{"formula": "AuIn", "sg": "P4/mmm", "case": "(110) facet, 15.6 Å thick layer", "xc": "PET-OMAD-S (machine-learned potential)", "surface formation energy [J m-2]": 0.5}
{"formula": "Al3P2As", "sg": "P3m1", "case": "(11-20) surface, 3.9 Å film", "xc": "PET-OMat-S (machine-learned potential)", "surface formation energy [J m-2]": 0.6}